Calculated properties

Task: estimate the r2SCANh result for tetragonal Sr₇ZnSn₈O₂₄ in P4̄m2, no. 115.
Answer: net spin moment 0.00 μB/atom

Q: What does r2SCAN meta-GGA give for orthorhombic Sr₂ZnO₃ in Immm, no. 71?
A: The net spin moment is 0.00 μB/atom.

Task: estimate the r2SCAN meta-GGA result for HfZr2O6 in Pca21.
Answer: net spin moment 0.00 μB/atom

Task: estimate the HSEsol result for cubic AcB₃C₃ in Pm3̄n, no. 223.
Answer: net spin moment 0.00 μB/atom

Task: estimate the r2SCAN meta-GGA result for Ni9Be3Si4 in Pm-3m.
Answer: net spin moment 0.00 μB/atom

Q: What does r2SCAN+rVV10 give for cubic Na₃Al₃Sb₄ in I4̄3d, no. 220?
A: The net spin moment is 0.00 μB/atom.

Task: estimate the r2SCAN meta-GGA result for Sc6Ni13Pt3Si7 in R3m (remark: the magnetic order is undecided).
Answer: net spin moment 0.03 μB/atom

Task: estimate the r2SCAN meta-GGA result for MoAlGe in F222.
Answer: net spin moment 0.00 μB/atom

Task: estimate the r2SCAN meta-GGA result for orthorhombic Ta₂W₂Co₂PbSn in Pmma, no. 51.
Answer: net spin moment 0.00 μB/atom

Q: What does r2SCAN+rVV10 give for monoclinic Ga₂Te₂Se in Cc, no. 9?
A: The net spin moment is 0.00 μB/atom.

Task: estimate the r2SCAN0 result for rhombohedral Cs₃BS₃ in R3̄c, no. 167.
Answer: net spin moment 0.00 μB/atom

Q: What does DFT (PBEsol) give for monoclinic Ga₂Ge₂O₇ in C2/m, no. 12?
A: The net spin moment is 0.00 μB/atom.